Simulation summary

optB88-vdW predicts that Mg2CdHgZnSe5 (Cm) (on the lattice of Mg2CdHgZnS5) has a calculated band gap E_g of 1.34 eV.
DFT-HSE06 predicts that Ir3Cr (No. 221) (under biaxial strain of +1.5% in the (110) plane) (remark: doubtful) has a net spin moment of 0.34 μB/atom.